| crystal | symmetry | system | theory | remark | work function [eV] | measured |
|---|---|---|---|---|---|---|
| orthorhombic AuCuSn2(010) slab | Imm2, orthorhombic | t_film = 16.0 Å | LDA | - | 4.51 | - |
| SeTeW | - | Cl_Se center in a sheet, 1 of 12 replaced | r²SCAN | doubtful | 3.97 | - |
| ordered GeSe1.5S0.5 | - | 2D slab | PBE | doubtful | 5.75 | - |
| monoclinic SSe2Sn2Te | P2/m, monoclinic | 2D slab, 1-layer-thick film | PBEsol+D3(BJ) | doubtful | 5.02 | - |
| monoclinic HfSe2Te2Ti | Pm, monoclinic | 2D slab, 2 monolayers | r²SCAN+rVV10 | doubtful | 5.05 | - |
| tetragonal Cu2Ge2La(100) slab | I4/mmm, tetragonal | t_film = 8.5 Å | r²SCAN | - | 3.98 | - |
| tetragonal Ge2LaNi2(100) slab | I4/mmm, tetragonal | t_film = 4.2 Å | PBEsol | - | 3.97 | - |
| face-centered cubic ruthenium metal(111) slab | - | t_film = 19.6 Å | optB88-vdW | - | 5.22 | Ru (hexagonal close packed, P63/mmc): work function 4.71 eV |
| cubic AlCo2V(110) slab | Fm-3m, cubic | t_film = 4.0 Å | PBEsol | - | 4.74 | - |
| cubic AgAlCoPt(110) slab | F-43m, cubic | t_film = 4.3 Å | PBEsol | - | 4.69 | - |
| orthorhombic ordered W0.5Mo0.5Te2 | Pmn21, orthorhombic | 2D slab, 1-layer-thick film | PBE+D3(BJ) | - | 4.42 | - |
| WC-type tantalum monocarbide(11-20) slab | P-6m2, hexagonal | t_film = 9.1 Å | RPBE | - | 3.52 | TaC (Fm-3m): work function 3.8 eV |